DFT results

AsLa4PTe2 [Pmm2], (001) in-plane biaxial strain of -3%; PBEsol; near-Fermi-level density of states (DOS, window half-width ≈ 0.2 eV): 0.329 states/eV per atom; strain-induced change in total energy: 21.92 meV atom⁻¹; average in-plane stress (tensile positive): -4.096 GPa
Pd5Sn [C2/m], on the lattice of Au5Sn; PBEsol; near-Fermi-level density of states (DOS, window half-width ≈ 0.2 eV): 0.767 states/eV per atom
Rh5Zr [Cmmm]; PBEsol; near-Fermi-level density of states (DOS, window half-width ≈ 0.2 eV): 1.139 states/eV per atom
ScRuSn5 [P4/mmm]; r²SCAN; near-Fermi-level density of states (DOS, window half-width ≈ 0.2 eV): 0.480 states/eV per atom
Ag8Zr [I4/mmm]; HSE12; near-Fermi-level density of states (DOS, window half-width ≈ 0.2 eV): 0.458 states/eV per atom
BaIn6Pb2 [P4/mmm]; r2SCAN+SOC; near-Fermi-level density of states (DOS, window half-width ≈ 0.2 eV): 0.475 states/eV per atom
AgLaNSn [Cmcm]; OFR2; near-Fermi-level density of states (DOS, window half-width ≈ 0.2 eV): 0.475 states/eV per atom
HfPd2Se3Te3 [P3m1], constrained to the PtPd2Te3Se3 lattice; PBEsol; near-Fermi-level density of states (DOS, window half-width ≈ 0.2 eV): 0.440 states/eV per atom